C on O's site next to Si on Zr's site in monoclinic ZrO2 (P21/c) (charge -2, on the O site with 4 Zr at 2.15 to 2.27 Å) was studied in DFT (r2SCAN) (remark: such values missed their lab check), where its initial-state O 1s binding-energy shift from the perfect crystal (one atom 2.0 Å from the defect's centre) equals -0.17 eV, its initial-state O 1s binding-energy shift from the perfect crystal (one atom 2.2 Å from the defect's centre) equals 0.02 eV, its initial-state O 1s binding-energy shift from the perfect crystal (one atom 2.5 Å from the defect's centre) equals 0.05 eV, its initial-state O 1s binding-energy shift from the perfect crystal (one atom 2.7 Å from the defect's centre) equals -0.93 eV, its initial-state O 1s binding-energy shift from the perfect crystal (one atom 2.8 Å from the defect's centre) equals -0.94 eV and its initial-state O 1s binding-energy shift from the perfect crystal (one atom 3.2 Å from the defect's centre, the lower in value of 2 sorts there) equals -0.91 eV.

Within DFT (r2SCAN), a Mg–F defect pair (MgSi–FO) in alpha-quartz SiO2 (P3221) (charge state -1) (remark: such values missed their lab check) is found to have an initial-state O 1s binding-energy shift from the perfect crystal (one atom 2.2 Å from the defect's centre, the lower in value of 2 sorts there) of -3.06 eV, an initial-state O 1s binding-energy shift from the perfect crystal (one atom 2.2 Å from the defect's centre, the higher in value of 2 sorts there) of -2.99 eV, an initial-state O 1s binding-energy shift from the perfect crystal (one atom 2.3 Å from the defect's centre) of -3.04 eV, an initial-state Si 2p binding-energy shift from the perfect crystal (one atom 2.5 Å from the defect's centre) of 0.06 eV, an initial-state O 1s binding-energy shift from the perfect crystal (one atom 3.0 Å from the defect's centre) of -0.25 eV and an initial-state O 1s binding-energy shift from the perfect crystal (one atom 3.3 Å from the defect's centre) of -0.22 eV.

C on O's site next to a vacancy of O in HfZrO4 (Pc) (polar orthorhombic phase, Hf and Zr in alternate (001) planes, charge -2, on the O site with 2 Hf at 2.13 to 2.25 Å and 2 Zr at 2.13 to 2.26 Å and the O site with 2 Hf at 2.12 to 2.24 Å and 2 Zr at 2.15 to 2.26 Å) was studied in DFT (r2SCAN) (remark: such values missed their lab check), where its initial-state O 1s binding-energy shift from the perfect crystal (one atom 2.7 Å from the defect's centre) equals -0.47 eV, its initial-state O 1s binding-energy shift from the perfect crystal (one atom 2.8 Å from the defect's centre) equals -0.26 eV, its initial-state O 1s binding-energy shift from the perfect crystal (one atom 2.9 Å from the defect's centre) equals -0.48 eV, its initial-state O 1s binding-energy shift from the perfect crystal (one atom 3.0 Å from the defect's centre, the 3rd highest in value of 3 sorts there) equals -0.38 eV, its initial-state O 1s binding-energy shift from the perfect crystal (one atom 3.0 Å from the defect's centre, the 2nd highest in value of 3 sorts there) equals -0.24 eV and its initial-state O 1s binding-energy shift from the perfect crystal (one atom 3.0 Å from the defect's centre, the highest in value of 3 sorts there) equals -0.18 eV.

A N–N defect pair (N_i–N_i) in baddeleyite-type HfO2 (defect charge -2, O site with CN = 3, host d(O–Hf) = 2.04–2.14 Å) was studied in DFT (r2SCAN) (remark: such values missed their lab check), where its initial-state O 1s binding-energy shift from the perfect crystal (one atom 1.5 Å from the defect's centre) equals -1.08 eV, its initial-state O 1s binding-energy shift from the perfect crystal (one atom 2.6 Å from the defect's centre) equals -0.40 eV, its initial-state O 1s binding-energy shift from the perfect crystal (one atom 2.7 Å from the defect's centre) equals -0.40 eV, its initial-state O 1s binding-energy shift from the perfect crystal (one atom 2.8 Å from the defect's centre) equals -0.60 eV, its initial-state O 1s binding-energy shift from the perfect crystal (one atom 3.0 Å from the defect's centre, the lower in value of 2 sorts there) equals -0.62 eV and its initial-state O 1s binding-energy shift from the perfect crystal (one atom 3.0 Å from the defect's centre, the higher in value of 2 sorts there) equals -0.47 eV.

Within DFT (r2SCAN), Ni on the Al site (NiAl) in corundum (Al2O3) (charge state +1) (remark: such values missed their lab check) is found to have an initial-state O 1s binding-energy shift from the perfect crystal (mean over 3 atoms 1.9 Å from the defect's centre, the lower in value of 2 sorts there) of 1.22 eV, an initial-state O 1s binding-energy shift from the perfect crystal (mean over 3 atoms 1.9 Å from the defect's centre, the higher in value of 2 sorts there) of 1.52 eV and an initial-state O 1s binding-energy shift from the perfect crystal (mean over 3 atoms 3.2 Å from the defect's centre) of 0.37 eV.

Within DFT (r2SCAN), Hf on In's site next to Mg on Zn's site in InGaZnO4 (P2/m) (Ga and Zn ordered in rows, charge +1, on the In site with 6 O at 2.17 to 2.23 Å) (remark: such values missed their lab check) is found to have an initial-state O 1s binding-energy shift from the perfect crystal (one atom 3.5 Å from the defect's centre) of 0.68 eV, an initial-state O 1s binding-energy shift from the perfect crystal (one atom 3.8 Å from the defect's centre) of 0.23 eV, an initial-state O 1s binding-energy shift from the perfect crystal (one atom 4.2 Å from the defect's centre) of 0.74 eV, an initial-state O 1s binding-energy shift from the perfect crystal (one atom 4.3 Å from the defect's centre) of 0.69 eV and an initial-state O 1s binding-energy shift from the perfect crystal (one atom 5.9 Å from the defect's centre) of 0.54 eV.